At the PBEsol on r²SCAN geometries level, Pt-for-Ti substitution in amorphous Ti38B25N37 (mean of the per-site values) (remark: not checked against measurements; a learned potential made the glass; sites were chosen for an easy hop of the host's atom) shows a ΔE‡ for the hop into a neighboring Ti vacancy of 0.99 eV.
According to RPBE, Mo at the Σ3 (112)[1-10] symmetric tilt grain boundary in fcc Ir (1.38 solute atoms per nm²) (remark: the same calculation in r2SCAN missed its lab check; the solute's site lies off the boundary plane) has a minimum segregation energy over all sites, relative to the most stable bulk Ir site (negative if bound) of 0.08 eV.
At the r2SCAN level, Ge on Ga's site next to Mg on Ga's site in beta-Ga2O3 (C2/m) (charge 0, on the Ga site with 4 O at 1.84 to 1.87 Å and the Ga site with 6 O at 1.94 to 2.07 Å) shows an O Bader charge (one atom, 1.0 Å from the defect center) of -1.32 e, an O Bader charge (one atom, 2.1 Å from the defect center) of -1.29 e, an O Bader charge (one atom, 2.3 Å from the defect center) of -1.34 e, an O Bader charge (one atom, 2.4 Å from the defect center) of -1.34 e, a Bader charge of one Ga atom 2.7 Å from the defect center (lower value of the 2 types at that distance) of 1.90 e and a partial charge q from Bader analysis of one Ga atom 2.7 Å away from the defect center, the higher in signed value of 2 types there of 2.00 e.
At the optB88-vdW//rev-vdW-DF2 level, the reaction Rh(C2H4)2(Cp)* → Rh(C2H4)2* + (Cp)* on Rh(111) precovered with 1.9 (Cp) per nm² (cell cross-section 1.57 nm^2) (remark: the same calculation in rev-vdW-DF2 missed its lab check on clean surfaces' barriers; the clean surface's value is doubtful; only an estimate, as no saddle converged) shows a coverage-induced shift of the transition-state energy from its clean-surface value, both relative to the gas phase of 0.60 eV.
At the HISS level, interstitial H in amorphous In2O3 (in cells of 150 atoms) (EF − E_CBM = 0, Δμ = 0 with respect to ½H2) (remark: a learned potential made the glass; not checked against measurements; some of its traps are shallow in r2SCAN, and may ionise in a larger cell) shows a std. dev. of formation energy over sites, q = -1 of 0.70 eV.
At the RPBE level, Zn segregant at the O-terminated Cu(111)/SiO2(0001) coincidence interface (SiO2 as α-quartz) (areal solute density 1/0.66 nm⁻², commensurate 4:1 surface cells, θ = 0°, ε(SiO2) = 2.8%, 2.8%) (remark: the same calculation in r2SCAN missed its lab check; an idealized interface, with no sites tried inside the SiO2; the conductor would break within itself first; the bare oxygen-rich face may have a lower form) shows a Rice-Wang change in work of separation per solute atom, solute on the Cu fracture surface (negative if embrittling) of -0.20 eV.
At the r²SCAN on r²SCAN+rVV10 geometries level, a freestanding ZrO2 membrane with (011) faces and 8 cation layers, derived from the polar oIII polymorph (Pca2_1) (polar c axis, 3 O adsorbed as peroxide per 38 Å² cell on each surface) (remark: not checked against measurements; includes the effect of the field from its faces' net charge; the bare film is only metastable) shows an E_ads per O bound as peroxide (vs. bare film + O2, negative if favorable) of 0.450 eV.
According to r²SCAN on r²SCAN+rVV10 geometries, an S atom (in F3S, which has no bond to the surface; bonded to 3 F) of reacted SF4 (split into F3S (with no bond to the surface) and F (on Hf)) on fluorinated monoclinic HfO2(-111), with 18.3 F per nm² (coverage 0.76 per nm²) (remark: the surface is metastable, as it has a lower form; other products may be lower; less sure, as electrons probably drifted into a level that the hole pulls down) has a Bader charge on core-ionised S, counting the hole's positive charge of 2.38 e and a Bader electron gain ΔN of the adsorbate in response to core ionization (overestimates the transferred charge) of 0.31.
At the r²SCAN on PBEsol geometries level, amorphous Mo45N30O25 (melt-quenched) (remark: a learned potential made the glass) shows a D(EF) of 0.38 states/(eV atom).
According to LAK on r²SCAN geometries, an O atom (bonded to 3 In and 1 Zn; 3.39 Å from the defect) at interstitial H (charge -1; as a hydroxyl; nearest metals Zn at 2.5 Å, In at 2.6 Å, In at 2.6 Å, Ga at 2.6 Å and In at 2.9 Å) in a-InGaZnO (In:Ga:Zn = 3:1:1) (remark: such values missed their lab check; a learned potential made the glass; metals trap two of the electrons, and in HSE06 such forms are almost never as stable as charge +1; includes a lasting rearrangement of the glass) has a ¹⁷O quadrupole coupling C_Q (eQV_zz/h) of 1.75 MHz.
According to HSE06 on r²SCAN geometries, an O atom (bonded to 3 In; 2.82 Å from the defect) at an O vacancy (charge 0; the missing O was bonded to 4 In; nearest metals In at 1.5 Å, In at 1.9 Å, In at 2.4 Å, In at 2.6 Å and In at 3.7 Å) in amorphous In-Ga-Zn oxide (In:Ga:Zn = 10:1:1) (remark: such values missed their lab check; a learned potential made the glass; includes a lasting rearrangement of the glass) has a ¹⁷O quadrupole coupling C_Q (eQV_zz/h) of 4.55 MHz.
At the PBEsol on HSE06 geometries level, a pair made of an arsenic-for-silicon substitution and a gallium-for-silicon substitution in alpha-quartz silicon dioxide (charge +1, spin 1/2, about C1 symmetry, nucleus: O with 1 Si at 1.60 Å and 1 Ga at 1.75 Å, 3.01 Å from the atom with the most spin) (remark: HSE06, which gave the structure, may spread the hole too far) shows an isotropic ¹⁷O hyperfine constant A_iso of -1.01 MHz, a ¹⁷O dipolar hyperfine coupling T (A∥ = a_iso + 2T) of -10.6 MHz, a ¹⁷O NQCC of -4.92 MHz and a Voronoi spin population of the atom of 0.068 electrons.